Simulation summary

According to HSE06+D3(BJ), a P_S center (site 3 of 6) in Sb3AsS6 (P21/m) (1 in 24) (remark: doubtful: it includes the strain energy of another functional's geometry) has a substitution energy of 1.7 eV.